DFT results

According to DFT (PBEsol), YAgSnPbS4 (space group P2/m) (remark: doubtful: the cell and its end members may not have kept one structure) has a ΔH_mix relative to YAgSn2S4 (P2/m) and YAgPb2S4 (P2/m) of -6.158 meV atom⁻¹. At the DFT-LDA level, TiV5Cr2 (space group I4/mmm) shows a DOS within ~0.4 eV of EF of 1.498 states/eV per atom.